Simulation summary

r²SCAN+rVV10 run on monoclinic C3H5Cl3MnN2 (space group C2/c) finished: average atomic basin volume of manganese from Bader analysis = 11.2 Å³, average atomic basin volume of carbon from Bader analysis = 11.0 Å³, average atomic basin volume of nitrogen from Bader analysis = 12.1 Å³, average atomic basin volume of hydrogen from Bader analysis = 4.7 Å³, average atomic basin volume of chlorine from Bader analysis = 29.9 Å³